DFT results

magnesia (MgO) (space group Fm3̄m), Fe interstitial migration, path: the lowest for long-range travel, charge +2; DFT-PBEsol (remark: a rival form or path lies close; the supercell may bias an open shell's anisotropy; not checked against measurements); rate of change of the diffusion barrier with equibiaxial tensile strain in the (001) plane, lowest value over orientations: -79 meV/%; highest slope of migration energy vs. tensile biaxial strain in the (001) plane among hop orientations: 19 meV/%; lower limit over orientations of the slope of hopping barrier versus tensile strain, uniaxial loading along [110]: -37 meV/%; upper limit over orientations of the slope of hopping barrier versus tensile strain, uniaxial loading along [110]: 22 meV/%
interstitial O at the coincidence interface of Pnma NiSi(010) with Ta-terminated WC-type TaN(0001), one solute atom per 1.42 nm², matched at 5:19 surface cells, rotated by 7.4°, TaN strained by 3.5% and -3%; DFT-r2SCAN (remark: not checked against measurements; an idealized interface, with no sites tried inside the TaN; the host has moments that may be an artifact; the conductor would break within itself first); free-surface segregation energy from its most stable form, which pushes one Ni off its site into an interstice, in bulk NiSi (negative if bound) (solute on the TaN fracture surface): -5.62 eV
breakdown of SiF₂(CH₃)₂ already adsorbed on platinum (111) into SiF₂CH₃* and CH₃*; optB88-vdW//rev-vdW-DF2 (remark: the same calculation in rev-vdW-DF2 missed its lab check); activation energy (Ea) relative to the adsorbed reactant state: 1.23 eV; transition-state energy relative to the gas-phase reactant: 0.73 eV
gas-phase ligand exchange Ni(dmap)2 + Si2H6 → NiH(dmap) + CH3N(CH3)CH2CH(CH3)OSiH2SiH3, dmap: 1-dimethylamino-2-propoxide; PW6B95-D3(BJ)//ωB97X-D3(BJ) (remark: not checked against measurements); H(TS) − H(separated reactants) at 298 K for triplet step 1 of 2: 3.7 kJ mol⁻¹